Calculated properties

HSE predicts that F6InZn (space group R-3, No. 148) has an energy of formation of -2.04 eV/atom. LDA predicts that KNa2Sb (space group Fm-3m, No. 225) has an energy of formation of -0.49 eV/atom. RPA@r2SCAN predicts that tetragonal O2Zr has an energy of formation of -3.67 eV/atom. In the lab, O2Zr (monoclinic, P21/c) shows a formation enthalpy of -261.5 kcal/mol (298 K). SCAN gives ordered Ta0.6Nb0.4 (space group R-3m, No. 166) (remark: doubtful: it includes the strain energy of another functional's geometry) an energy of formation of 0.00 eV/atom. r²SCAN predicts that K2CdSiS4 (space group I-42m) has an energy of formation of -1.17 eV/atom. BEEF-vdW gives Ba2CoGa (space group R3m, No. 160) an energy of formation of -0.10 eV/atom. PET-MAD-S 1.6 (machine-learned potential) gives Na2Rb2Se4Ti (space group C222, No. 21) an energy of formation of -1.39 eV/atom. rev-vdW-DF2 predicts that Al2MgSe4 (space group R-3m, No. 166) has an energy of formation of -0.99 eV/atom. TM predicts that chalcopyrite ZnGeSb2 (space group I-42d) has an energy of formation of 0.07 eV/atom. GGA-PBEsol predicts that MoN2Zn (space group P63mc, No. 186) has an energy of formation of -0.44 eV/atom. GGA-PBEsol gives Rb3Cu2I5 (space group Immm) an energy of formation of -1.05 eV/atom. SOGGA predicts that HfO4W (space group I41md, No. 109) has an energy of formation of -2.60 eV/atom. LDA gives In2O2SnTi5 (space group I4/mmm, No. 139) (remark: doubtful: it includes the strain energy of another functional's geometry) an energy of formation of -1.16 eV/atom. WC gives fluorite-type H2Lu an energy of formation of -0.74 eV/atom. When H2Lu (Fm-3m) is measured, the formation enthalpy is -208 kJ/mol, or -0.719 eV/atom. HSE gives SrPt2ZnGa (space group I-4m2) (remark: doubtful: it includes the strain energy of another functional's geometry) an energy of formation of -0.83 eV/atom. LDA gives Cu2HgSnS2Se2 (space group Fmm2) (remark: doubtful: it includes the strain energy of another functional's geometry) an energy of formation of -0.31 eV/atom.